We ran DFT-r2SCAN on tetragonal YBiV2O8 (space group #119) and found that its electronic permittivity by r2SCAN is 4.66.
We ran DFT-r2SCAN on orthorhombic MnRuAs (space group #62) and found that its density is 8.52 g/cm³.
We ran DFT-r2SCAN on triclinic Ca3Ta2O8 (space group #1) and found that its net magnetic moment is 0.0 μB/atom.
We ran r2SCAN+rVV10 on tetragonal Li2BaSnSe4 (space group #121) and found that its density is 4.54 g/cm³, its energy above competing phases is -35 meV/atom and its cohesive energy is 3.83 eV/atom.